Computed values

Compound & Symmetry & System & Method & V/N [A^3/atom] \\
\hline
Al3PSb2 & I-4m2, #119 & -1% biaxial strain parallel to (110) & DFT-PBEsol & 26 \\